Simulation summary

Crystal  System  Method  Remark  Result
(101) surface of α-cristobalite SiO2 with 4.9 Q³ silanols per nm²  reaction O-SiHCl2* + H2O2 → O-SiHCl(OOH)* + HCl (co-reactant's ligand exchange; following O-H* + SiHCl3 → O-SiHCl2* + HCl; the grafted Si is bonded to one O of the surface), computational cell spanning 1.63 nm^2  r2SCAN+rVV10  not checked against measurements  reactant E_ad (negative for exothermic adsorption) -0.67 eV; final-state energy with the by-product desorbed, referenced to the isolated reactants -0.19 eV; reaction energy from separated reactants to separated products at the most favorable site found -0.31 eV; net energy change for adsorption plus surface reaction, starting from separated reactants and excluding product desorption -0.56 eV; energy required to desorb the gaseous product 0.37 eV
Ge(100)-2×1 with the dangling bond of every dimer atom saturated by one H  etch step (*Ge)2(*GeH)GeI + HI(g) → (*Ge)2GeI2 + *GeH2 (HI breaking the Ge-Ge dimer bond), lateral cell size: 1.28 nm²  RPBE//r2SCAN+rVV10  not checked against measurements  initial-state adsorption energy E_ad (negative for binding) 0.04 eV; reaction energy ΔE_r (product relative to isolated reactants) 0.62 eV
Si(100)-(2×1), with one Cl on each dimer atom  etch step (*Si)2(*SiCl)SiCl + Cl(g) → (*Si)(*SiCl)SiCl2 + *Si• (Cl• breaking the Si-Si back bond; biaxially strained by -2%), 1.14 nm² cell  rev-vdW-DF2//r2SCAN+rVV10  not checked against measurements; its electronic state is in doubt; the radical is already chemically bound; without the halogen atom's spin-orbit coupling  binding energy of the reactant on the surface before reaction (negative if bound) -1.56 eV